DFT results

GeBi3SbS7 (space group P3m1) by LDA => electron effective mass 0.23 m0
stishovite-type BeF2 by PBEsol (remark: without LO-TO splitting) => top zone-centre optical mode 717 1/cm
Zn5CuO6 (space group No. 8) by MACE-MPA-0 (machine-learned potential) => polycrystalline shear modulus in the Voigt-Reuss-Hill approximation 33.64 GPa, E_Hill 92.72 GPa, Poisson's ratio (Voigt–Reuss–Hill average) 0.378, longitudinal wave speed cL in a polycrystal 5.613 km s⁻¹, transverse wave speed cT in a polycrystalline solid 2.485 km s⁻¹, ΘD (elastic) 361.2 K
PdK2C2 (space group No. 164), using the Rb2PdC2 cell parameters by PET-OMAD-S (machine-learned potential) => bulk elastic modulus 26 GPa
Ni2K4O5 (space group No. 14) by PBE+U => cell length a 6.451 Å, b-axis length 5.906 Å, lattice constant c 9.983 Å, interaxial angle β in the conventional cell 103.4 degrees
Bi2NiFe (space group No. 65), +1.2% uniaxial deformation along [100] by PBEsol => cell length a 5.458 Å, b-axis length 9.728 Å, lattice constant c 8.867 Å, density ρ 11.27 g/cc, mean distance to the closest neighbouring atom 2.721 Å, shortest Ni nearest-neighbour distance 2.715 Å
Al2Ga2NP3 (space group No. 8) by GFN1-xTB (tight binding) => longitudinal wave speed cL in a polycrystal 6.256 km s⁻¹, transverse wave speed cT in a polycrystalline solid 3.502 km s⁻¹, ΘD (elastic) 432.5 K
BaFCl (space group No. 129) by GLLB-SC => calculated direct band gap 9.356 eV
Zr3Hf2N5 (space group No. 166), -2.4% uniaxial deformation along [1-100] by PBEsol => average volume per atom 11.5 Å^3/atom
CdZnCa4Li2 (space group No. 166) by PET-MAD-S 1.6 (machine-learned potential) (remark: without LO-TO splitting) => top zone-centre optical mode 269 1/cm
GeSiN2O (space group Cm), +3% uniaxial strain along [010] by PBE => electron effective mass 0.45 m0
4H-SiC, biaxial ε∥ = +1.5%, (0001) plane by MACE-MPA-0 (machine-learned potential) => elastic strain energy 8.405 meV atom⁻¹, average in-plane stress (tensile positive) 8.302 GPa
Te2MoO9 (space group Cmmm) by PBE => formation energy -1.13 eV per atom
Mo3WSe8 (space group No. 187) by LDA => calculated direct band gap 1.369 eV
GeSb2STe3, sheet, -1.5% uniaxial strain in its plane, at right angles to a shortest lattice vector by r2SCAN => mean distance to the closest neighbouring atom 2.835 Å, out-of-plane distance between the outermost atoms 10.98 Å, resulting in-plane strain in the transverse direction 0.695 %
TiHf3O8 (space group No. 47) by rev-vdW-DF2+U (remark: doubtful: it includes the strain energy of another functional's geometry) => energy relative to the ordered Immm structure 5.737 meV atom⁻¹
Zn3YPAs2 (space group No. 187) by PET-OMAD-S (machine-learned potential) (remark: without LO-TO splitting) => top zone-centre optical mode 385 1/cm
Pt4P7Sb (space group No. 146) by PBEsol => calculated band gap 0.68 eV
In3P2As (space group Cc), +1% uniaxial strain along [001], other dimensions held by PBEsol => elastic strain energy 0.768 meV atom⁻¹, uniaxial normal stress (compression negative) 1.084 GPa
HgMgSe2 (space group No. 160), biaxial ε∥ = +2%, (10-10) plane by HSE06@PBE => calculated direct band gap 1.021 eV
A15 V3Pt (space group Pm-3n), +3% biaxial strain in the (110) plane by PBE => density ρ 10.03 g/cc, mean distance to the closest neighbouring atom 2.480 Å, shortest Pt nearest-neighbour distance 2.659 Å, first-shell Pt bond distance (max.) 2.751 Å, lattice strain Δd/d0 of the (110) planes -2.488 %
Al2YLaO6 (space group No. 123) by PBEsol => calculated direct band gap 3.456 eV
AlB2-type HfB2, +1.6% [0001] uniaxial strain, lateral dimensions fixed by LDA (VWN) => D(E) averaged from about 0.2 eV below to about 0.2 eV above EF 0.101 states/eV per atom
Al2O3 (space group No. 160), biaxial ε∥ = +1.5%, (0001) plane by PBEsol => lowest zone-centre optic mode frequency (negative when imaginary) 220.5 1/cm